First-principles data

| Compound | Symmetry | System | Method | Remark | μp in the photodiode [cm² V⁻¹ s⁻¹] |
|---|---|---|---|---|---|
| Bi1 Se3 Y1 | R3m | wavelength: 850, thickness: 1500, diameter: 30, bias: 3, gap: HSE06, bands: hse06, hole mobility: 10, shift: 0.45 | a device simulation on DFT inputs | with an input set by hand | 10.0 |
| orthorhombic zinc germanium dinitride | Pna2_1 | wavelength: 355, thickness: 2000, diameter: 50, bias: 3, gap: HSE06, bands: semilocal, electron mobility: 390 | AMSET (on r2SCAN's bands) | with an input set by hand | 50.6 |
| NaBO2 | R-3c | wavelength: 248, thickness: 2000, diameter: 50, bias: 3, gap: HSE06, bands: semilocal, hole mobility: 0.5 | a device simulation on DFT inputs | with an input set by hand | 0.5 |
| Cd1 Ga4 Sb4 Se1 | R3m | wavelength: 940, thickness: 600, diameter: 5, bias: 1.2, gap: HSE06, bands: hse06, hole mobility: 270 | a device simulation on DFT inputs | with an input set by hand | 270.0 |
| Ruddlesden-Popper Ba2ZrO4 | - | wavelength: 193, thickness: 2000, diameter: 50, bias: 3, gap: HSE06, bands: semilocal, electron mobility: 16 | AMSET (on r2SCAN's bands) | with an input set by hand | 4.8 |
| Zn2Ge3O8 | P4332 | wavelength: 248, thickness: 2000, diameter: 80, bias: 5, gap: HSE06, bands: semilocal, electron mobility: 70 | AMSET (on r2SCAN's bands) | with an input set by hand | 9.2 |
| NaCaBiF6 | P3 | wavelength: 355, thickness: 2000, diameter: 80, bias: 5, gap: HSE06, bands: semilocal, hole mobility: 0.5 | a device simulation on DFT inputs | with an input set by hand | 0.5 |
| Li1 Na1 Te1 | Pnma | wavelength: 315, thickness: 2000, diameter: 80, bias: 5, gap: HSE06, bands: semilocal, hole mobility: 1 | a device simulation on DFT inputs | with an input set by hand | 1.0 |